Crystal, Symmetry, Case, Method, Remark, Result
Al2OSc6, "Fm-3m, no. 225", -, HSE06, -, calculated bandgap 0.00 eV
C18H10Cl2O2S2, "P-1, no. 2", P = 2 GPa, rVV10, doubtful, directionally averaged hole effective mass (harmonic mean) 3.504 m0
SSe9Ta4W, "R3m, no. 160", -, LDA, -, density of states within about 0.4 eV of the Fermi energy 0.548 states/eV per atom
Ba2CrO6U, "Fm-3m, no. 225", -, HSE06, -, magnetic moment per atom 0.40 μ_B/atom